Simulation summary

HfTa₃Si₂ in Fmm2, (110) slab, 6.6 Å thick by HISS+SOC -> electronic density of states near the Fermi level (within about 0.2 eV) 0.549 states/eV per atom
PdNiSn₂ in P-3m1, (10-10) slab, 13.9 Å thick by DFT (PBEsol) -> electronic density of states near the Fermi level (within about 0.2 eV) 0.520 states/eV per atom